Task: estimate the PBEsol+DMFT result for FeTi2Si2 (iron titanium silicide) (#127) (same cell size and shape as FeTi2Ge2).
Answer: largest local d moment surviving at long times in the paramagnet 0.990 Bohr magnetons, largest instantaneous d-shell magnetic moment 1.928 Bohr magnetons and effective mass enhancement 2.307

Task: estimate the PBEsol+DMFT result for CrRuP (chromium ruthenium phosphide) (#62) (+1.6% (001) biaxial strain).
Answer: largest local d moment surviving at long times in the paramagnet 3.364 Bohr magnetons and largest instantaneous d-shell magnetic moment 3.637 Bohr magnetons

Q: What does PBEsol+DMFT give for GaVO4 (gallium vanadate) (#13)?
A: The largest local d moment surviving at long times in the paramagnet is 0.000 Bohr magnetons and the largest instantaneous d-shell magnetic moment is 1.446 Bohr magnetons.

Q: What does PBEsol+DMFT give for FeCo8 (I4/mmm) (-1.6% uniaxial strain along [100])?
A: The largest local d moment surviving at long times in the paramagnet is 1.639 Bohr magnetons, the largest instantaneous d-shell magnetic moment is 2.317 Bohr magnetons and the effective mass enhancement is 2.238.

Task: estimate the PBEsol+DMFT result for intermetallic TiCoCu4 (#216).
Answer: largest local d moment surviving at long times in the paramagnet 0.646 Bohr magnetons, largest instantaneous d-shell magnetic moment 1.676 Bohr magnetons and effective mass enhancement 1.588

Task: estimate the PBEsol+DMFT result for D019 WCo3 (#194) (+2.4% (0001) biaxial strain).
Answer: largest local d moment surviving at long times in the paramagnet 0.226 Bohr magnetons, largest instantaneous d-shell magnetic moment 1.465 Bohr magnetons and effective mass enhancement 1.512

Task: estimate the PBEsol+DMFT result for intermetallic Fe4Ag3Pt2 (#44).
Answer: largest local d moment surviving at long times in the paramagnet 2.540 Bohr magnetons and largest instantaneous d-shell magnetic moment 2.764 Bohr magnetons

Task: estimate the PBEsol+DMFT result for intermetallic FeMn2PtNi4 (#47) (remark: not the ground state).
Answer: largest local d moment surviving at long times in the paramagnet 3.591 Bohr magnetons and largest instantaneous d-shell magnetic moment 3.744 Bohr magnetons

Q: What does PBEsol+DMFT give for intermetallic CrAu2 (#62) (pressure: 6 GPa)?
A: The largest local d moment surviving at long times in the paramagnet is 4.291 Bohr magnetons and the largest instantaneous d-shell magnetic moment is 4.382 Bohr magnetons.

Task: estimate the PBEsol+DMFT result for intermetallic Pt5PdZn4 (#123).
Answer: largest local d moment surviving at long times in the paramagnet 0.054 Bohr magnetons, largest instantaneous d-shell magnetic moment 0.746 Bohr magnetons and effective mass enhancement 1.031

Q: What does PBEsol+DMFT give for TiCoNiAl (P4222)?
A: The largest local d moment surviving at long times in the paramagnet is 0.188 Bohr magnetons, the largest instantaneous d-shell magnetic moment is 1.601 Bohr magnetons and the effective mass enhancement is 1.313.

Q: What does PBEsol+DMFT give for MnGe4Se5 (I4) (remark: not the ground state)?
A: The largest local d moment surviving at long times in the paramagnet is 4.761 Bohr magnetons and the largest instantaneous d-shell magnetic moment is 4.787 Bohr magnetons.

Q: What does PBEsol+DMFT give for intermetallic Ti2Co4GaAl (#123) (P4/mmm ordered phase, 33% dissimilar pairs)?
A: The largest local d moment surviving at long times in the paramagnet is 0.244 Bohr magnetons, the largest instantaneous d-shell magnetic moment is 1.593 Bohr magnetons and the effective mass enhancement is 1.466.

Task: estimate the PBEsol+DMFT result for intermetallic TaPd2Al (#194).
Answer: largest local d moment surviving at long times in the paramagnet 0.021 Bohr magnetons, largest instantaneous d-shell magnetic moment 0.810 Bohr magnetons and effective mass enhancement 1.017

Q: What does PBEsol+DMFT give for MoO2 (molybdenum dioxide) (#60)?
A: The largest local d moment surviving at long times in the paramagnet is 0.147 Bohr magnetons, the largest instantaneous d-shell magnetic moment is 1.609 Bohr magnetons and the effective mass enhancement is 1.168.

Q: What does PBEsol+DMFT give for CoPt3 (Pm-3m) (-0.5% uniaxial strain along [001])?
A: The largest local d moment surviving at long times in the paramagnet is 1.670 Bohr magnetons, the largest instantaneous d-shell magnetic moment is 1.943 Bohr magnetons and the effective mass enhancement is 3.325.